Calculated properties

| Compound | Case | Method | Remark | Energy of the transition state relative to the neutral site alone and a free H atom [eV] |
|---|---|---|---|---|
| regular Si-N bond near the interface of Si₃N₄ on the polar faces of Al₀.₂₅Ga₀.₇₅N | 1.1 Å into the amorphous Si3N4 from interface 2, the N face, (000-1), of Al0.25Ga0.75N against Si3N4, total charge 0, reaction: among the atoms of Si-N + a free H atom, a step that forms N-H | HSE | one path at one site in one model; a more direct path may be much lower; an end point may not be fully relaxed; more than one step, with one saddle converged; not checked against measurements | -0.17 |
| O vacancy near the interface of a SiO₂ layer on the polar faces of GaN | 3.0 Å into the amorphous SiO2 from interface 1, the Ga face, (0001), of GaN against SiO2, total charge 0, reaction: among the atoms of Si-Si + a free H atom, a step that breaks Ga-O and forms Si-H | r2SCAN+rVV10 | one path at one site in one model; a more direct path may be much lower; a doubtful saddle; no saddle lies above both ends; not checked against measurements | -1.31 |